DFT results

We ran r2SCAN+rVV10 on PbTi₃O₇ (001) with a TiRu (111) overlayer and found that its shortest interfacial contact distance is 1.93 Å and its interface dipole Δ is 0.52 eV.
We ran r2SCAN+rVV10 with HSE06 band edges on I41/amd Sn(100) on P63mc AlN(10-10) (remark: this method failed a lab check: a barrier's change between two metals on one substrate) and found that its E_c − E_F at the interface is 2.47 eV and its E_F − E_v at the interface is 3.17 eV.
When Ga(010) on Al2O3(01−12) (corundum structure) is calculated with r2SCAN+rVV10 (remark: this method failed a lab check: a work of adhesion's change between two substrates), the work of separation is 0.85 J/m^2, the W_ad (capped at 2γ_metal) is 0.85 J/m^2 and the wetting angle θ is 111 deg. In the lab, Ga on Al2O3 shows a work of adhesion of 0.345 J/m² (liquid metal, at metal's melting point).
We ran r2SCAN on F as an interstitial at the interface of In0.5Al0.5P on In0.5Ga0.5P(001) (0.78×10¹⁴ per cm²) and found that its impurity segregation energy (interface minus bulk In₀.₅Ga₀.₅P) is -0.58 eV and its impurity segregation energy (interface minus bulk In₀.₅Al₀.₅P) is -0.06 eV.